Computed values

C8H13NO5S [Cmc21] was studied in r2SCAN+rVV10 shifted to the HSE06 gap, where its direct optical absorption onset E_onset at 1 μm⁻¹ equals 4.96 eV, its computed E_onset − Eg equals 0.07 eV, its direct optical absorption onset E_onset at 10 μm⁻¹ equals 5.38 eV, its coefficient of direct absorption for 589 nm light equals 0.00 per μm and its theoretical maximum power conversion efficiency of a 0.5 μm thick solar cell from direct absorption equals 0.0 %.
triclinic PON3F2 [P-1, #2] was studied in r2SCAN+rVV10 shifted to the HSE06 gap, where its direct optical absorption onset E_onset at 1 μm⁻¹ equals 6.48 eV, its computed E_onset − Eg equals 0.10 eV, its direct optical absorption onset E_onset at 10 μm⁻¹ equals 6.56 eV, its coefficient of direct absorption for 589 nm light equals 0.00 per μm and its theoretical maximum power conversion efficiency of a 0.5 μm thick solar cell from direct absorption equals 0.0 %.
monoclinic SiO2 (silica) [P21/c, #14] was studied in r2SCAN shifted to the HSE06 gap, where its direct optical absorption onset E_onset at 1 μm⁻¹ equals 9.01 eV, its computed E_onset − Eg equals 1.46 eV, its direct optical absorption onset E_onset at 10 μm⁻¹ equals 9.46 eV, its coefficient of direct absorption for 589 nm light equals 0.00 per μm and its theoretical maximum power conversion efficiency of a 0.5 μm thick solar cell from direct absorption equals 0.0 %.
trigonal BiHfSbO6 [P-31c, #163] was studied in r2SCAN shifted to the HSE06 gap, where its direct optical absorption onset E_onset at 1 μm⁻¹ equals 3.79 eV, its computed E_onset − Eg equals 0.30 eV, its direct optical absorption onset E_onset at 10 μm⁻¹ equals 4.66 eV, its coefficient of direct absorption for 589 nm light equals 0.00 per μm and its theoretical maximum power conversion efficiency of a 0.5 μm thick solar cell from direct absorption equals 0.7 %.
monoclinic XeF3 [P21/c, #14] was studied in r2SCAN+rVV10 shifted to the HSE06 gap, where its direct optical absorption onset E_onset at 1 μm⁻¹ equals 4.83 eV, its computed E_onset − Eg equals 0.15 eV, its direct optical absorption onset E_onset at 10 μm⁻¹ equals 6.16 eV, its coefficient of direct absorption for 589 nm light equals 0.00 per μm and its theoretical maximum power conversion efficiency of a 0.5 μm thick solar cell from direct absorption equals 0.0 %.
NdOCl [P4/nmm] was studied in r2SCAN shifted to the HSE06 gap (remark: 4f levels left out), where its direct optical absorption onset E_onset at 1 μm⁻¹ equals 6.70 eV, its computed E_onset − Eg equals 0.64 eV, its direct optical absorption onset E_onset at 10 μm⁻¹ equals 6.94 eV, its coefficient of direct absorption for 589 nm light equals 0.00 per μm and its theoretical maximum power conversion efficiency of a 0.5 μm thick solar cell from direct absorption equals 0.0 %.
tetragonal RbTl2ZnBr5 [I4/mcm, #140] was studied in r2SCAN+rVV10 shifted to the HSE06 gap, where its direct optical absorption onset E_onset at 1 μm⁻¹ equals 3.98 eV, its computed E_onset − Eg equals 0.17 eV, its direct optical absorption onset E_onset at 10 μm⁻¹ equals 4.31 eV, its coefficient of direct absorption for 589 nm light equals 0.00 per μm and its theoretical maximum power conversion efficiency of a 0.5 μm thick solar cell from direct absorption equals 0.1 %.
NiGa2SnO6 [R3] was studied in r2SCAN+U shifted to the HSE06 gap, where its direct optical absorption onset E_onset at 1 μm⁻¹ equals 4.28 eV, its computed E_onset − Eg equals 0.76 eV, its direct optical absorption onset E_onset at 10 μm⁻¹ equals 5.09 eV, its coefficient of direct absorption for 589 nm light equals 0.00 per μm and its theoretical maximum power conversion efficiency of a 0.5 μm thick solar cell from direct absorption equals 0.1 %.
rhombohedral LaCuF6 [R-3m, #166] was studied in r2SCAN shifted to the HSE06 gap, where its direct optical absorption onset E_onset at 1 μm⁻¹ equals 4.01 eV, its computed E_onset − Eg equals 0.06 eV, its direct optical absorption onset E_onset at 10 μm⁻¹ equals 4.04 eV, its coefficient of direct absorption for 589 nm light equals 0.00 per μm and its theoretical maximum power conversion efficiency of a 0.5 μm thick solar cell from direct absorption equals 0.0 %.
Ra2La2Fe4O11 [Cmmm] was studied in r2SCAN+U shifted to the HSE06 gap, where its direct optical absorption onset E_onset at 1 μm⁻¹ equals 3.61 eV, its computed E_onset − Eg equals 0.30 eV, its direct optical absorption onset E_onset at 10 μm⁻¹ equals 3.79 eV, its coefficient of direct absorption for 589 nm light equals 0.00 per μm and its theoretical maximum power conversion efficiency of a 0.5 μm thick solar cell from direct absorption equals 0.7 %.
trigonal Fr2RbAt3 [P-3m1, #164] was studied in r2SCAN+rVV10 shifted to the HSE06 gap, where its direct optical absorption onset E_onset at 1 μm⁻¹ equals 3.83 eV, its computed E_onset − Eg equals 0.03 eV, its direct optical absorption onset E_onset at 10 μm⁻¹ equals 4.72 eV, its coefficient of direct absorption for 589 nm light equals 0.00 per μm and its theoretical maximum power conversion efficiency of a 0.5 μm thick solar cell from direct absorption equals 0.2 %.
rhombohedral KAg2YF6 [R3, #146] was studied in r2SCAN shifted to the HSE06 gap, where its direct optical absorption onset E_onset at 1 μm⁻¹ equals 4.99 eV, its computed E_onset − Eg equals 0.73 eV, its direct optical absorption onset E_onset at 10 μm⁻¹ equals 7.71 eV, its coefficient of direct absorption for 589 nm light equals 0.00 per μm and its theoretical maximum power conversion efficiency of a 0.5 μm thick solar cell from direct absorption equals 0.0 %.
Within r2SCAN shifted to the HSE06 gap, triclinic Na3(H2SO4)(HSO4)3 [P1, #1] is found to have a direct optical absorption onset E_onset at 1 μm⁻¹ of 8.91 eV, a computed E_onset − Eg of 1.14 eV, a direct optical absorption onset E_onset at 10 μm⁻¹ of 9.83 eV, a coefficient of direct absorption for 589 nm light of 0.00 per μm and a theoretical maximum power conversion efficiency of a 0.5 μm thick solar cell from direct absorption of 0.0 %.
Ac3Ga2RhO9 [P-3m1] was studied in r2SCAN shifted to the HSE06 gap, where its direct optical absorption onset E_onset at 1 μm⁻¹ equals 3.44 eV, its computed E_onset − Eg equals 0.23 eV, its direct optical absorption onset E_onset at 10 μm⁻¹ equals 5.44 eV, its coefficient of direct absorption for 589 nm light equals 0.00 per μm and its theoretical maximum power conversion efficiency of a 0.5 μm thick solar cell from direct absorption equals 1.5 %.
Within r2SCAN shifted to the HSE06 gap, orthorhombic Gd2TeO6 [P212121, #19] is found to have a direct optical absorption onset E_onset at 1 μm⁻¹ of 5.46 eV, a computed E_onset − Eg of 0.36 eV, a direct optical absorption onset E_onset at 10 μm⁻¹ of 5.98 eV, a coefficient of direct absorption for 589 nm light of 0.00 per μm and a theoretical maximum power conversion efficiency of a 0.5 μm thick solar cell from direct absorption of 0.0 %.
TlPbAsF6 [P3] was studied in r2SCAN+rVV10 shifted to the HSE06 gap, where its direct optical absorption onset E_onset at 1 μm⁻¹ equals 4.79 eV, its computed E_onset − Eg equals 0.00 eV, its direct optical absorption onset E_onset at 10 μm⁻¹ equals 4.85 eV, its coefficient of direct absorption for 589 nm light equals 0.00 per μm and its theoretical maximum power conversion efficiency of a 0.5 μm thick solar cell from direct absorption equals 0.0 %.
Within r2SCAN shifted to the HSE06 gap, trigonal KTl3(SeO3)2 [P-3m1, #164] is found to have a direct optical absorption onset E_onset at 1 μm⁻¹ of 4.40 eV, a computed E_onset − Eg of 0.14 eV, a direct optical absorption onset E_onset at 10 μm⁻¹ of 4.45 eV, a coefficient of direct absorption for 589 nm light of 0.00 per μm and a theoretical maximum power conversion efficiency of a 0.5 μm thick solar cell from direct absorption of 0.0 %.
Within r2SCAN+rVV10 shifted to the HSE06 gap, monoclinic C6H14CuN2O5 [C2/c, #15] is found to have a direct optical absorption onset E_onset at 1 μm⁻¹ of 5.72 eV, a computed E_onset − Eg of 1.45 eV, a direct optical absorption onset E_onset at 10 μm⁻¹ of 5.81 eV, a coefficient of direct absorption for 589 nm light of 0.00 per μm and a theoretical maximum power conversion efficiency of a 0.5 μm thick solar cell from direct absorption of 0.0 %.
Within r2SCAN+rVV10 shifted to the HSE06 gap, trigonal CdCl2 (cadmium chloride) [P-3m1, #164] is found to have a direct optical absorption onset E_onset at 1 μm⁻¹ of 5.17 eV, a computed E_onset − Eg of 0.17 eV, a direct optical absorption onset E_onset at 10 μm⁻¹ of 5.88 eV, a coefficient of direct absorption for 589 nm light of 0.00 per μm and a theoretical maximum power conversion efficiency of a 0.5 μm thick solar cell from direct absorption of 0.0 %.
triclinic KNd(SO4)2 [P-1, #2] was studied in r2SCAN shifted to the HSE06 gap (remark: 4f levels left out), where its direct optical absorption onset E_onset at 1 μm⁻¹ equals 7.60 eV, its computed E_onset − Eg equals 0.08 eV, its direct optical absorption onset E_onset at 10 μm⁻¹ equals 7.82 eV, its coefficient of direct absorption for 589 nm light equals 0.00 per μm and its theoretical maximum power conversion efficiency of a 0.5 μm thick solar cell from direct absorption equals 0.0 %.
Within r2SCAN shifted to the HSE06 gap, monoclinic CaPb2As2O6 [C2/m, #12] is found to have a direct optical absorption onset E_onset at 1 μm⁻¹ of 3.05 eV, a computed E_onset − Eg of 0.18 eV, a direct optical absorption onset E_onset at 10 μm⁻¹ of 3.78 eV, a coefficient of direct absorption for 589 nm light of 0.00 per μm and a theoretical maximum power conversion efficiency of a 0.5 μm thick solar cell from direct absorption of 4.1 %.
Within r2SCAN shifted to the HSE06 gap, tetragonal SrGa2O4 (strontium gallate) [I-42d, #122] is found to have a direct optical absorption onset E_onset at 1 μm⁻¹ of 4.66 eV, a computed E_onset − Eg of 0.03 eV, a direct optical absorption onset E_onset at 10 μm⁻¹ of 5.35 eV, a coefficient of direct absorption for 589 nm light of 0.00 per μm and a theoretical maximum power conversion efficiency of a 0.5 μm thick solar cell from direct absorption of 0.0 %.
6H-cesium nickel fluoride was studied in r2SCAN+U shifted to the HSE06 gap, where its direct optical absorption onset E_onset at 1 μm⁻¹ equals 6.20 eV, its computed E_onset − Eg equals 0.30 eV, its direct optical absorption onset E_onset at 10 μm⁻¹ equals 6.29 eV, its coefficient of direct absorption for 589 nm light equals 0.00 per μm and its theoretical maximum power conversion efficiency of a 0.5 μm thick solar cell from direct absorption equals 0.0 %.
Within r2SCAN+rVV10 shifted to the HSE06 gap, tetragonal C2HK5N4 [P4/ncc, #130] is found to have a direct optical absorption onset E_onset at 1 μm⁻¹ of 5.39 eV, a computed E_onset − Eg of 0.11 eV, a direct optical absorption onset E_onset at 10 μm⁻¹ of 5.76 eV, a coefficient of direct absorption for 589 nm light of 0.00 per μm and a theoretical maximum power conversion efficiency of a 0.5 μm thick solar cell from direct absorption of 0.0 %.
monoclinic Gd3Lu13O24 [C2, #5] was studied in r2SCAN shifted to the HSE06 gap, where its direct optical absorption onset E_onset at 1 μm⁻¹ equals 5.29 eV, its computed E_onset − Eg equals 0.06 eV, its direct optical absorption onset E_onset at 10 μm⁻¹ equals 6.38 eV, its coefficient of direct absorption for 589 nm light equals 0.00 per μm and its theoretical maximum power conversion efficiency of a 0.5 μm thick solar cell from direct absorption equals 0.0 %.
Cs2ThBr4Cl2 [C2/m] was studied in r2SCAN+rVV10 shifted to the HSE06 gap, where its direct optical absorption onset E_onset at 1 μm⁻¹ equals 5.50 eV, its computed E_onset − Eg equals 0.24 eV, its direct optical absorption onset E_onset at 10 μm⁻¹ equals 5.74 eV, its coefficient of direct absorption for 589 nm light equals 0.00 per μm and its theoretical maximum power conversion efficiency of a 0.5 μm thick solar cell from direct absorption equals 0.0 %.
Within r2SCAN+rVV10 shifted to the HSE06 gap, trigonal SrMg2Br6 [P-31m, #162] is found to have a direct optical absorption onset E_onset at 1 μm⁻¹ of 5.57 eV, a computed E_onset − Eg of 0.09 eV, a direct optical absorption onset E_onset at 10 μm⁻¹ of 6.24 eV, a coefficient of direct absorption for 589 nm light of 0.00 per μm and a theoretical maximum power conversion efficiency of a 0.5 μm thick solar cell from direct absorption of 0.0 %.
Within r2SCAN+U shifted to the HSE06 gap, orthorhombic NiGeO3 [Pmma, #51] is found to have a direct optical absorption onset E_onset at 1 μm⁻¹ of 3.84 eV, a computed E_onset − Eg of 0.97 eV, a direct optical absorption onset E_onset at 10 μm⁻¹ of 4.51 eV, a coefficient of direct absorption for 589 nm light of 0.00 per μm and a theoretical maximum power conversion efficiency of a 0.5 μm thick solar cell from direct absorption of 0.5 %.
Within r2SCAN+rVV10 shifted to the HSE06 gap, tetragonal LaOI (lanthanum oxyiodide) [P4/nmm, #129] is found to have a direct optical absorption onset E_onset at 1 μm⁻¹ of 4.83 eV, a computed E_onset − Eg of 0.24 eV, a direct optical absorption onset E_onset at 10 μm⁻¹ of 5.33 eV, a coefficient of direct absorption for 589 nm light of 0.00 per μm and a theoretical maximum power conversion efficiency of a 0.5 μm thick solar cell from direct absorption of 0.0 %.
TiP2O7 [P21/c] was studied in r2SCAN shifted to the HSE06 gap, where its direct optical absorption onset E_onset at 1 μm⁻¹ equals 4.74 eV, its computed E_onset − Eg equals 0.10 eV, its direct optical absorption onset E_onset at 10 μm⁻¹ equals 4.95 eV, its coefficient of direct absorption for 589 nm light equals 0.00 per μm and its theoretical maximum power conversion efficiency of a 0.5 μm thick solar cell from direct absorption equals 0.0 %.
Within r2SCAN shifted to the HSE06 gap, trigonal Li2ZrF6 (lithium hexafluorozirconate) [P-31m, #162] is found to have a direct optical absorption onset E_onset at 1 μm⁻¹ of 9.13 eV, a computed E_onset − Eg of 0.09 eV, a direct optical absorption onset E_onset at 10 μm⁻¹ of 9.17 eV, a coefficient of direct absorption for 589 nm light of 0.00 per μm and a theoretical maximum power conversion efficiency of a 0.5 μm thick solar cell from direct absorption of 0.0 %.
Within r2SCAN+rVV10 shifted to the HSE06 gap, monoclinic C13H7Cl2FO2 [P21, #4] is found to have a direct optical absorption onset E_onset at 1 μm⁻¹ of 3.68 eV, a computed E_onset − Eg of 0.00 eV, a direct optical absorption onset E_onset at 10 μm⁻¹ of 4.23 eV, a coefficient of direct absorption for 589 nm light of 0.00 per μm and a theoretical maximum power conversion efficiency of a 0.5 μm thick solar cell from direct absorption of 0.6 %.